Relaxed structures from a DFT study of Bi on P's site at the P core of the 30° Shockley partial in InP (F-43m)

They can include metastable forms and reference structures, such as a clean host or a free molecule. Learned potentials proposed many of the starting structures, and made any amorphous part.

The defect in the dipole's cell (BiIn288P287, charge +2), relaxed in r2SCAN:
576
Lattice="22.3452 -20.4671 0.9988 21.172 20.4671 -0.9253 0 0 16.707" pbc="T T T"
P 13.008 9.792 -0.405
P 27.514 9.776 -0.255
In 15.436 10.63 -0.281
In 29.909 10.641 -0.343
P 15.464 13.196 -0.261
P 17.904 6.394 -0.227
P 25.144 6.374 -0.19
In 20.321 7.23 -0.19
In 27.543 7.226 -0.248
P 20.288 9.786 -0.209
In 22.7 10.63 -0.203
P 22.698 13.186 -0.167
In 17.891 14.039 -0.182
In 25.104 14.039 -0.201
P 22.815 2.967 -0.102
In 25.212 3.822 -0.124
P 17.958 16.6 -0.094
P 25.133 16.595 -0.117
In 20.385 17.467 -0.068
In 15.897 0.444 0.006
In 22.95 0.415 0.035
P 13.557 -0.463 0.079
In 13.532 -3.024 0.296
In 27.994 -2.994 0.251
P 30.526 -7.237 0.398
P 32.969 -3.757 0.387
In 11.188 -6.587 0.459
In 32.944 -6.349 0.491
P 11.217 -4.078 0.467
P 8.741 -7.289 0.619
In 6.354 -2.995 0.747
In 35.412 -2.972 0.829
P 6.37 -0.424 0.859
In 4.029 0.462 0.962
P 42.929 -0.439 1.083
In 40.541 0.429 1.139
P 35.643 -0.419 1.232
P 4.398 2.997 1.241
In 6.844 3.853 1.292
P 6.916 6.405 1.415
In 35.961 3.918 1.501
P 35.98 6.454 1.549
In 9.36 7.199 1.617
P 11.952 3.002 1.723
P 33.547 3.152 1.719
In 31.144 7.293 1.706
P 31.135 9.831 1.73
In 11.795 10.659 1.667
Bi 9.994 -0.571 1.79
In 14.358 3.888 1.843
P 14.269 6.431 1.765
P 28.763 6.393 1.835
P 16.663 9.807 1.82
In 26.3 10.609 1.842
In 28.806 3.843 1.902
P 21.526 6.374 1.907
In 23.933 7.218 1.9
In 16.694 7.253 1.851
P 23.896 9.77 1.885
In 19.083 10.641 1.878
P 19.093 13.198 1.911
P 26.28 13.157 1.876
In 21.509 14.047 1.929
P 19.193 2.976 1.957
P 26.425 2.967 1.969
In 21.601 3.821 1.976
P 21.561 16.605 2.018
In 23.972 17.473 1.993
P 31.31 -0.456 2.078
P 24.185 -0.444 2.122
In 19.363 0.428 2.135
In 26.574 0.417 2.095
In 33.544 0.674 2.141
In 21.938 -16.615 2.239
P 16.964 -0.423 2.176
In 12.535 0.547 2.157
P 19.525 -17.482 2.28
P 22.006 -14.059 2.329
In 24.423 -13.208 2.338
In 21.998 -6.391 2.34
P 21.933 -3.836 2.265
In 17.108 -2.976 2.294
In 24.343 -2.996 2.278
In 17.216 -13.177 2.388
P 17.207 -10.63 2.42
P 24.446 -10.65 2.371
In 19.617 -9.787 2.371
In 26.866 -9.807 2.418
P 19.587 -7.234 2.354
P 26.857 -7.246 2.389
In 14.753 -6.402 2.441
P 14.713 -3.845 2.396
P 29.238 -3.842 2.37
In 31.659 -2.991 2.425
In 29.279 -6.407 2.466
In 9.952 -3.317 2.535
P 31.727 -10.691 2.564
In 12.38 -9.819 2.559
P 12.36 -7.275 2.598
P 34.162 -7.229 2.605
In 7.507 -6.487 2.72
In 36.597 -6.417 2.819
P 7.514 -3.947 2.789
P 36.657 -3.85 2.9
In 7.578 0.538 2.916
In 39.105 -3.019 3.001
P 2.955 -0.433 3.089
In 0.567 0.435 3.143
P 39.356 -0.465 3.217
In 36.996 0.413 3.293
P 8.085 3.004 3.402
P 37.114 2.976 3.551
In 10.586 3.715 3.746
P 10.58 6.305 3.73
In 34.782 7.279 3.655
In 32.343 4.005 3.813
P 32.351 6.52 3.798
In 12.998 7.21 3.838
P 13.005 9.786 3.776
In 29.927 10.647 3.836
In 27.552 7.239 3.928
P 27.525 9.789 3.922
In 15.431 10.631 3.9
P 15.455 13.198 3.921
P 15.547 2.975 3.97
P 30.019 2.983 3.983
In 17.969 3.825 4.031
P 17.896 6.381 3.953
P 25.154 6.378 3.986
In 20.313 7.226 3.99
P 20.287 9.783 3.968
In 22.699 10.632 3.976
P 22.707 13.19 4.01
In 17.882 14.035 4.002
In 25.116 14.045 3.979
P 22.822 2.969 4.073
In 25.217 3.825 4.052
P 17.94 16.596 4.097
P 25.17 16.607 4.059
In 20.364 17.461 4.116
P 27.738 -0.46 4.22
P 20.6 -0.436 4.212
In 22.99 0.42 4.204
In 30.097 0.423 4.162
P 23.122 -17.476 4.326
In 25.545 -16.612 4.335
In 20.725 -2.988 4.349
In 15.739 0.431 4.263
In 18.342 -16.612 4.381
P 25.625 -14.055 4.431
In 20.807 -13.201 4.423
P 23.21 -7.242 4.436
In 18.383 -6.391 4.445
P 18.324 -3.838 4.376
P 25.567 -3.848 4.385
In 27.983 -3.007 4.433
P 13.311 -0.426 4.398
P 18.395 -14.056 4.464
In 28.049 -13.207 4.5
P 20.816 -10.644 4.458
P 28.087 -10.645 4.519
In 16.008 -9.792 4.519
In 23.231 -9.799 4.456
P 15.98 -7.243 4.511
In 25.628 -6.405 4.466
In 13.495 -2.986 4.466
P 13.608 -10.654 4.615
In 30.516 -9.81 4.632
P 30.528 -7.233 4.574
P 32.981 -3.759 4.563
In 11.136 -6.41 4.69
In 32.948 -6.351 4.668
P 11.1 -3.834 4.731
P 8.738 -7.271 4.799
In 6.415 -3.021 4.913
In 35.44 -3.008 4.991
P 6.634 -0.452 5.067
In 4.216 0.434 5.166
P 42.868 -0.445 5.279
In 40.489 0.434 5.347
In 33.546 0.667 5.323
P 35.782 -0.468 5.383
P 4.424 2.989 5.416
In 6.854 3.858 5.488
P 6.92 6.41 5.598
In 35.975 3.916 5.652
P 35.984 6.451 5.729
In 9.362 7.204 5.788
In 11.794 10.662 5.845
P 11.842 2.886 5.922
P 33.57 3.129 5.857
P 14.231 6.357 5.945
In 31.14 7.297 5.909
P 31.135 9.833 5.917
In 14.28 3.792 6.028
P 28.76 6.396 6.013
In 16.658 7.213 6.026
P 16.648 9.776 5.995
In 26.309 10.623 6.018
P 19.203 2.977 6.132
P 26.421 2.967 6.148
In 28.8 3.846 6.057
P 21.532 6.379 6.083
In 23.939 7.225 6.073
P 23.904 9.778 6.06
In 19.07 10.622 6.054
P 19.09 13.182 6.085
P 26.299 13.175 6.057
In 21.505 14.039 6.104
P 31.437 -0.411 6.228
In 21.609 3.826 6.152
P 21.561 16.598 6.187
In 23.971 17.47 6.159
P 17.016 -0.44 6.305
P 24.172 -0.446 6.318
In 19.399 0.43 6.283
In 26.557 0.417 6.303
In 21.927 -16.611 6.421
P 19.513 -17.479 6.462
P 22.001 -14.055 6.507
In 24.417 -13.198 6.518
P 24.446 -10.641 6.547
P 19.587 -7.234 6.538
In 21.998 -6.393 6.521
P 14.723 -3.858 6.531
P 21.933 -3.839 6.45
P 29.254 -3.827 6.544
In 17.116 -2.993 6.458
In 24.342 -2.997 6.46
In 17.219 -13.178 6.565
P 17.209 -10.63 6.603
In 19.618 -9.787 6.552
In 26.867 -9.801 6.599
P 26.863 -7.239 6.566
In 14.77 -6.411 6.602
In 29.286 -6.396 6.643
In 31.675 -2.956 6.591
In 12.115 0.407 6.56
P 31.727 -10.687 6.739
In 12.386 -9.841 6.705
P 12.381 -7.303 6.714
P 34.16 -7.226 6.785
In 7.529 -6.457 6.905
In 9.926 -3.113 6.92
In 36.593 -6.411 7.005
P 7.526 -3.91 7.001
P 36.642 -3.842 7.1
In 39.086 -3.003 7.188
P 2.957 -0.434 7.212
In 7.669 0.455 7.248
In 0.574 0.44 7.279
P 39.274 -0.442 7.422
In 36.9 0.474 7.528
P 8.082 2.973 7.581
P 9.928 -0.631 7.729
P 37.098 3.014 7.738
In 34.774 7.284 7.833
In 10.558 3.742 7.939
P 10.574 6.32 7.907
P 13.005 9.782 7.95
In 32.352 3.91 7.969
P 32.365 6.453 7.969
In 12.997 7.208 8.011
In 29.911 10.644 8.014
P 15.56 2.974 8.14
P 17.897 6.387 8.126
In 27.544 7.23 8.107
P 20.285 9.782 8.145
P 27.516 9.78 8.1
In 15.433 10.624 8.074
P 15.462 13.191 8.094
P 30.001 3.002 8.154
In 17.973 3.835 8.199
In 25.215 3.825 8.231
P 25.146 6.376 8.165
In 20.315 7.227 8.164
In 22.698 10.628 8.152
P 22.699 13.184 8.187
In 17.888 14.035 8.174
In 25.105 14.034 8.155
P 25.127 16.588 8.237
In 30.186 0.467 8.287
P 22.818 2.967 8.252
P 17.954 16.596 8.261
In 20.38 17.465 8.289
P 20.564 -0.434 8.404
P 27.811 -0.443 8.382
In 15.868 0.442 8.388
In 22.959 0.417 8.391
P 23.127 -17.474 8.497
In 25.551 -16.609 8.503
In 20.714 -2.986 8.527
P 13.531 -0.485 8.484
In 18.34 -16.607 8.565
P 18.396 -14.053 8.643
P 25.626 -14.053 8.602
In 20.807 -13.199 8.603
P 20.821 -10.644 8.635
In 23.235 -9.797 8.635
P 23.218 -7.24 8.613
In 18.374 -6.39 8.627
In 25.634 -6.399 8.643
P 18.31 -3.836 8.56
P 25.58 -3.841 8.561
In 13.556 -3.04 8.641
In 27.995 -2.995 8.604
In 28.051 -13.21 8.683
P 28.086 -10.648 8.699
In 15.996 -9.79 8.698
P 15.967 -7.238 8.695
P 32.968 -3.756 8.74
P 13.588 -10.638 8.798
In 30.515 -9.813 8.809
P 30.525 -7.236 8.752
In 11.181 -6.572 8.835
In 32.943 -6.348 8.846
P 11.233 -4.057 8.846
P 8.741 -7.284 8.975
In 6.345 -3.009 9.096
In 35.411 -2.972 9.183
P 6.381 -0.446 9.235
In 4.048 0.471 9.349
P 42.916 -0.441 9.444
In 40.531 0.431 9.496
P 35.641 -0.419 9.585
P 4.403 3.004 9.599
In 6.858 3.83 9.668
P 6.919 6.388 9.779
In 35.962 3.914 9.855
P 35.982 6.448 9.903
P 9.972 -0.641 9.977
In 9.358 7.199 9.971
In 11.793 10.656 10.02
P 11.894 2.919 10.065
P 33.548 3.151 10.072
P 14.246 6.38 10.117
In 31.145 7.294 10.06
P 31.136 9.833 10.085
In 14.306 3.822 10.196
P 28.764 6.395 10.189
In 16.67 7.226 10.204
P 16.653 9.786 10.173
P 23.906 9.78 10.238
In 19.074 10.629 10.231
In 26.312 10.63 10.196
P 26.307 13.183 10.229
P 19.192 2.976 10.308
P 26.427 2.968 10.323
In 21.601 3.824 10.329
In 28.807 3.844 10.256
P 21.528 6.377 10.26
In 23.936 7.226 10.253
P 19.09 13.189 10.264
In 21.506 14.041 10.284
In 23.971 17.467 10.349
P 31.309 -0.456 10.432
In 26.579 0.419 10.45
P 21.558 16.6 10.372
P 16.968 -0.429 10.53
P 24.192 -0.444 10.477
In 12.246 0.406 10.479
In 19.365 0.428 10.489
In 33.543 0.673 10.496
P 19.522 -17.482 10.636
In 21.934 -16.613 10.597
P 21.936 -3.838 10.621
In 17.113 -2.982 10.649
In 24.345 -2.996 10.633
P 22.003 -14.058 10.685
In 17.217 -13.178 10.742
In 24.42 -13.207 10.696
P 24.444 -10.648 10.727
In 19.619 -9.788 10.726
P 19.591 -7.236 10.711
P 26.856 -7.244 10.745
In 22.001 -6.392 10.694
P 29.237 -3.841 10.724
P 17.209 -10.631 10.775
In 26.863 -9.805 10.778
In 14.762 -6.406 10.794
In 29.278 -6.407 10.821
P 14.721 -3.852 10.753
In 9.965 -3.109 10.824
In 31.659 -2.992 10.779
P 31.725 -10.691 10.918
In 12.382 -9.824 10.911
P 12.37 -7.281 10.95
P 34.161 -7.231 10.958
In 7.535 -6.435 11.073
P 7.559 -3.885 11.134
In 36.595 -6.419 11.172
In 7.815 0.425 11.162
P 36.654 -3.852 11.254
In 39.102 -3.021 11.356
P 2.94 -0.44 11.441
In 0.558 0.438 11.498
P 39.349 -0.466 11.572
In 36.991 0.413 11.648
P 8.138 2.925 11.736
P 37.112 2.975 11.907
In 34.784 7.275 12.008
In 10.598 3.726 12.094
P 10.585 6.309 12.08
P 13.006 9.782 12.127
In 32.344 4.005 12.166
P 32.352 6.52 12.151
In 13.003 7.207 12.187
In 29.927 10.658 12.187
P 15.538 2.972 12.32
P 30.02 2.983 12.337
P 17.892 6.377 12.305
P 25.155 6.381 12.339
In 20.31 7.224 12.342
In 27.553 7.244 12.28
P 20.288 9.782 12.321
P 27.527 9.795 12.275
In 15.431 10.629 12.252
In 22.701 10.634 12.328
P 15.455 13.196 12.273
In 25.123 14.051 12.33
P 22.823 2.971 12.425
In 17.962 3.82 12.38
In 25.218 3.828 12.404
P 22.713 13.192 12.362
In 17.881 14.034 12.355
P 17.94 16.594 12.45
P 25.183 16.611 12.408
In 30.097 0.423 12.516
In 20.363 17.459 12.469
P 27.739 -0.46 12.575
P 20.606 -0.437 12.561
In 15.685 0.427 12.575
In 22.994 0.421 12.556
P 23.124 -17.474 12.681
In 18.339 -16.611 12.736
In 25.549 -16.611 12.693
P 18.325 -3.839 12.733
P 25.568 -3.847 12.741
In 20.725 -2.988 12.703
P 13.256 -0.443 12.684
P 18.394 -14.055 12.819
P 25.625 -14.055 12.786
In 20.804 -13.2 12.779
P 20.816 -10.644 12.814
In 23.23 -9.798 12.811
P 23.21 -7.241 12.792
In 18.385 -6.392 12.8
In 25.627 -6.403 12.822
In 13.484 -2.995 12.818
In 27.983 -3.007 12.787
In 28.052 -13.214 12.858
P 28.087 -10.651 12.874
In 16.009 -9.791 12.874
P 15.982 -7.243 12.869
P 30.527 -7.235 12.928
P 32.98 -3.759 12.916
P 13.612 -10.659 12.965
In 30.515 -9.812 12.987
In 11.124 -6.38 13.008
In 32.947 -6.352 13.021
P 11.075 -3.8 13.015
P 8.736 -7.259 13.152
In 6.425 -2.997 13.262
In 35.438 -3.008 13.345
P 6.684 -0.435 13.335
In 4.254 0.432 13.473
P 42.858 -0.447 13.628
P 35.78 -0.469 13.739
In 40.482 0.435 13.7
In 33.545 0.668 13.677
P 4.441 2.983 13.764
In 6.887 3.811 13.822
P 6.932 6.376 13.94
In 35.974 3.917 14.008
P 35.983 6.452 14.085
In 9.365 7.198 14.141
P 33.569 3.129 14.211
In 11.794 10.661 14.195
P 11.864 2.905 14.263
P 14.239 6.367 14.298
In 31.139 7.299 14.261
P 16.652 9.781 14.347
P 31.135 9.835 14.266
In 14.293 3.804 14.385
In 28.8 3.847 14.41
P 21.532 6.379 14.434
P 28.759 6.396 14.365
In 16.665 7.22 14.38
In 23.939 7.225 14.425
P 23.904 9.779 14.413
In 19.074 10.625 14.406
In 26.309 10.625 14.372
P 19.093 13.185 14.437
P 26.298 13.176 14.411
P 19.201 2.978 14.48
P 26.421 2.968 14.5
In 21.608 3.826 14.502
In 21.508 14.041 14.455
P 21.567 16.599 14.538
In 23.979 17.473 14.506
P 17.002 -0.436 14.614
P 31.437 -0.411 14.583
In 19.389 0.429 14.619
P 24.171 -0.445 14.672
In 26.556 0.418 14.657
P 19.512 -17.479 14.816
In 21.927 -16.61 14.774
P 21.932 -3.838 14.806
In 17.103 -2.987 14.806
In 24.341 -2.996 14.814
In 12.117 0.411 14.839
P 22 -14.055 14.861
In 17.217 -13.177 14.92
In 24.416 -13.198 14.871
P 24.445 -10.641 14.901
In 19.617 -9.786 14.907
P 19.585 -7.233 14.895
P 26.863 -7.238 14.92
In 21.997 -6.392 14.876
P 14.707 -3.849 14.891
P 29.255 -3.828 14.898
In 31.675 -2.956 14.945
P 17.207 -10.629 14.959
In 12.383 -9.834 15.045
In 26.866 -9.8 14.951
P 12.373 -7.295 15.032
In 14.762 -6.404 14.953
In 29.286 -6.397 14.997
P 31.728 -10.692 15.092
P 34.16 -7.227 15.137
In 9.929 -3.12 15.222
In 7.526 -6.448 15.262
In 36.593 -6.411 15.357
P 7.524 -3.902 15.352
P 36.642 -3.842 15.453
In 39.087 -3.002 15.54
P 2.965 -0.431 15.521
In 7.672 0.453 15.546
In 0.58 0.439 15.616
P 9.945 -0.627 15.831
P 39.274 -0.442 15.778
In 36.9 0.475 15.884
P 8.1 2.966 15.942
P 37.097 3.015 16.093
In 34.77 7.292 16.185
In 10.582 3.742 16.285
In 32.351 3.912 16.323
P 10.581 6.322 16.261
P 32.364 6.455 16.321
In 13.002 7.219 16.361
P 15.573 2.982 16.495
P 30.001 3.003 16.507
In 30.185 0.467 16.641
In 17.983 3.842 16.551
P 20.551 -0.432 16.749
P 27.809 -0.443 16.736
P 23.132 -17.475 16.846
In 25.557 -16.613 16.849
In 18.34 -16.607 16.919
P 18.3 -3.83 16.909
P 25.579 -3.84 16.915
In 20.706 -2.983 16.879
P 18.395 -14.053 16.997
P 25.629 -14.057 16.95
In 20.807 -13.199 16.958
In 28.056 -13.217 17.016
P 28.088 -10.653 17.044
P 20.821 -10.644 16.99
In 23.235 -9.796 16.989
P 15.959 -7.233 17.047
P 23.217 -7.239 16.967
In 18.367 -6.385 16.979
In 25.634 -6.399 16.996
P 13.582 -10.628 17.146
In 15.991 -9.786 17.051
In 30.516 -9.815 17.161
